Simulation summary

bare (111)-oriented iridium surface, O atom (bonded to S, and to Ir of the surface) of intact adsorbed SO2, adsorbed at an areal density of 0.98/nm² by r2SCAN ΔSCF on r2SCAN+rVV10 geometries => core-level O 1s binding energy (from the Fermi level, calibrated to one measured line) 530.23 eV
α-cristobalite SiO2(101) with 4.9 single silanols per nm², O atom (in Cl3H2HfO3Zr; bonded to Zr and Hf) of the adsorbed product of the step Hf-O-H* + ZrCl4 → Hf-O-ZrCl3* + HCl (earlier: HfCl4 binds at O-H and loses Cl as HCl, then H2O replaces the grafted group's Cl with OH, releasing HCl (three times)), coverage 0.61 per nm² by r2SCAN ΔSCF on r2SCAN+rVV10 geometries (remark: its lab check passed, but had no case like this; the product may have lower forms) => core-level O 1s binding energy (from the vacuum level of the adsorbate-free surface, calibrated to one measured line) 536.43 eV, core-level O 1s binding-energy shift (relative to the substrate's own line) -1.54 eV, initial-state part of the O 1s shift (relative to the substrate's own line) -0.34 eV, final-state (screening) part of the O 1s shift (relative to the substrate's own line) -1.20 eV
gaseous nitric acid (HNO3), O atom (bonded to H and N), isolated, in vacuum by RPBE ΔSCF on r2SCAN+rVV10 geometries => core-level O 1s binding energy (from the vacuum level, calibrated to one measured line) 540.98 eV, core-level O 1s binding-energy shift (relative to O bonded to 2 H in gaseous H2O) 1.08 eV
HfO2(-111) (monoclinic, hydroxylated, 2.3 terminal OH nm⁻² + 2.3 bridging OH nm⁻²), surface O atom (bonded to 3 Hf, and to Ru of the adsorbate; 1.4 Å below the adsorbate-free surface's top heavy atom; one of 2 alike) beside the adsorbed product of the step O-H* + Ru(EtCp)2 → O-Ru(EtCp)* + EtCpH, adsorbed at an areal density of 0.76/nm² by PBEsol ΔSCF on r2SCAN+rVV10 geometries (remark: its lab check passed, but had no case like this; the product may have lower forms) => core-level O 1s binding energy (from the vacuum level of the adsorbate-free surface, calibrated to one measured line) 535.30 eV, core-level O 1s binding-energy shift (relative to the substrate's own line) -0.05 eV
gaseous bis(acetylacetonato)tin (Sn(acac)2), O atom (bonded to C and Sn; one of 4 alike), isolated molecule by RPBE ΔSCF on r2SCAN+rVV10 geometries => core-level O 1s binding energy (from the vacuum level, calibrated to one measured line) 536.56 eV, core-level O 1s binding-energy shift (relative to O bonded to 2 H in gaseous H2O) -3.34 eV
Mo(110), with half a layer of O in threefold hollows (2×1), surface O atom (bonded to 3 Mo, and to Si of the adsorbate; 0.1 Å above the adsorbate-free surface's top heavy atom) beside intact adsorbed SiF4, coverage 0.89 per nm² by PBEsol ΔSCF on r2SCAN+rVV10 geometries (remark: its lab check passed, but had no case like this; partly dissociated, with a bond stretched by over 18%; at best metastable, as a reacted form is lower) => core-level O 1s binding energy (from the Fermi level, calibrated to one measured line) 531.70 eV
hydroxylated hexagonal La2O3(0001), with 10.0 OH per nm², surface O atom (bonded to 3 La, and to Mo of the adsorbate; 0.7 Å below the adsorbate-free surface's top heavy atom) beside the adsorbed product of the step O-H* + MoO2Cl2 → O-MoO2Cl* + HCl, coverage 0.83 per nm² by PBEsol ΔSCF on r2SCAN+rVV10 geometries (remark: its lab check passed, but had no case like this; one of several forms of this termination; the surface is metastable, as it has a lower form; the product may have lower forms; a little less sure, as it converged slowly) => core-level O 1s binding energy (from the vacuum level of the adsorbate-free surface, calibrated to one measured line) 534.21 eV
amorphous Al2O3 with 7.2 OH per nm², surface O atom (bonded to H and Al, and to Ga of the adsorbate; level with the adsorbate-free surface's top heavy atom) beside intact adsorbed GaMe3, coverage 0.90 per nm² by HSE06 ΔSCF on r2SCAN+rVV10 geometries (remark: its lab check passed, but had no case like this; one small patch, and a learned potential made the glass; the surface is metastable, as it has a lower form; a bond of the surface opens) => core-level O 1s binding energy (from the vacuum level of the adsorbate-free surface, calibrated to one measured line) 536.99 eV, core-level O 1s binding-energy shift (relative to the substrate's own line) 1.00 eV
bare Si(100) slab with p(2×2) dimer buckling, O atom (bonded to C, and to Si of the surface) of intact adsorbed acetylacetone (enol), adsorbed at an areal density of 0.85/nm² by PBEsol ΔSCF on r2SCAN+rVV10 geometries (remark: at best metastable, as a reacted form is lower) => core-level O 1s binding energy (from the vacuum level of the adsorbate-free surface, calibrated to one measured line) 537.00 eV
pristine RuAl(110), O atom (in Cl3MoO; bonded to Mo, and to Al of the surface) of reacted MoOCl4 (split into Cl3MoO (on Al and Ru) and Cl (on Al and Ru)), adsorbed at an areal density of 1.00/nm² by r2SCAN ΔSCF on r2SCAN+rVV10 geometries (remark: its lab check passed, but had no case like this; other products may be lower) => core-level O 1s binding energy (from the Fermi level, calibrated to one measured line) 529.97 eV
pristine GaAs(110), O atom (in O2; bonded to O, and to As and Ga of the surface) of reacted O3 (split into O2 (on As and Ga) and O (on Ga)), adsorbed at an areal density of 0.74/nm² by HSE06 ΔSCF on r2SCAN+rVV10 geometries (remark: its lab check passed, but had no case like this; other products may be lower; less sure, as electrons probably drifted into a level that the hole pulls down) => core-level O 1s binding energy (from the vacuum level of the adsorbate-free surface, calibrated to one measured line) 537.74 eV
bare (110)-oriented tantalum surface, O atom (in C2H5O; bonded to C, and to 3 Ta of the surface) of reacted EtOH (split into C2H5O (on Ta) and H (on Ta)), adsorbed at an areal density of 0.81/nm² by PBEsol ΔSCF on r2SCAN+rVV10 geometries (remark: other products may be lower) => core-level O 1s binding energy (from the Fermi level, calibrated to one measured line) 532.48 eV
hydroxylated wurtzite ZnO(0001), with 5.6 bridging OH per nm², surface O atom (bonded to 2 H and Zn; donating 2 H bonds to O; 0.6 Å above the adsorbate-free surface's top heavy atom) beside reacted EtOH (split into C2H5O (on Zn) and H (on O)), coverage 0.92 per nm² by HSE06 ΔSCF on r2SCAN+rVV10 geometries (remark: the slab has an unscreened polarization field; the slab's own field lowers the top's lines by roughly 0.2 eV against the substrate's; other products may be lower) => core-level O 1s binding energy (from the vacuum level of the adsorbate-free surface, calibrated to one measured line) 535.43 eV, core-level O 1s binding-energy shift (relative to the substrate's own line) 2.32 eV
bare GaN(10-10), O atom (in ClMoO2; bonded to Mo, and to Ga of the surface) of the adsorbed product of the step MoO2Cl2 → MoO2Cl* + Cl*, coverage 1.01 per nm² by r2SCAN ΔSCF on r2SCAN+rVV10 geometries (remark: its lab check passed, but had no case like this; the product may have lower forms; less sure, as electrons probably drifted into a level that the hole pulls down) => core-level O 1s binding energy (from the vacuum level of the adsorbate-free surface, calibrated to one measured line) 535.65 eV
bare (0001)-oriented ruthenium surface, O atom (in CO; bonded to C) of reacted COS (split into CO (on Ru) and S (on Ru)), adsorbed at an areal density of 0.99/nm² by PBEsol ΔSCF on r2SCAN+rVV10 geometries (remark: its lab check passed, but had no case like this; other products may be lower) => core-level O 1s binding energy (from the Fermi level, calibrated to one measured line) 531.76 eV
AlN(10-10) with one NH2 on each surface Al atom and one H on each surface N atom, O atom (in C4H10AlO; bonded to C and Al; accepting 2 H bonds from N) of the adsorbed product of the step N-H* + AlMe2(OiPr) → N-AlMe(OiPr)* + CH4, adsorbed at an areal density of 1.08/nm² by r2SCAN ΔSCF on r2SCAN+rVV10 geometries (remark: its lab check passed, but had no case like this; the product may have lower forms) => core-level O 1s binding energy (from the vacuum level of the adsorbate-free surface, calibrated to one measured line) 535.32 eV